| Formula | Case | Theory | Remark | Formation energy (charge +2) [eV] | Formation energy (charge +1) [eV] | Formation energy (charge 0) [eV] | Formation energy (charge -1) [eV] | Formation energy (charge -2) [eV] |
|---|---|---|---|---|---|---|---|---|
| a-Si₀.₄N₀.₄O₀.₂ | silicon-site ruthenium, averaged over sites, EF − Ev = 0, reservoirs hcp Ru and elemental Si | r2SCAN | the same calculation in HSE06 failed its lab check in oxides; a learned potential made the glass | 5.96 | 5.33 | 5.87 | 7.46 | 10.50 |
| a-O₀.₆₃₆₄La₀.₁₈₁₈Hf₀.₁₈₁₈ | hafnium-site ruthenium, average over sites, Fermi level at the valence band maximum, relative to Ru and Hf metals, both hcp | r2SCAN | the same calculation in HSE06 failed its lab check; a learned potential made the glass | 6.30 | 6.50 | 8.11 | 10.33 | 12.97 |